Q: What does r2SCAN give for VN (Fm-3m) (in tension along [100], other stresses relaxed) (remark: in r2SCAN the structure is unstable, or nearly so, even before it's strained; run without spin, though a magnetic state lies lower at the highest stress)?
A: The length of the most stretched V–N bond at 12.5% tensile strain is 2.306 Å, the length of the most stretched V–N bond at 15% tensile strain is 2.357 Å, the length of the most stretched V–N bond at 17.5% tensile strain is 2.408 Å and the length of the most stretched V–N bond at 20% tensile strain is 2.460 Å.